Simulation summary

At the Boltzmann equation in the hybrid HSE06 level, Ga2ZnGeN4 in I-42m (temperature: 300) shows a HSE06 lattice thermal conductivity κ_lat at 300 K, averaged over x, y and z of 90.2 W/mK, a min. principal κ_L (300 K, BTE, HSE06) of 88.89 W/mK, an anisotropy factor κ_lat(max)/κ_lat(min) at T = 300 K from the BTE with the HSE06 hybrid functional of 1.04, a phonon ⟨Γ/ω⟩ at 300 K (HSE06, BTE) of 0.39 % and a relative weight of the Wigner coherence term in κ_lat at 300 K (BTE with the HSE06 hybrid functional) of 0.20 %.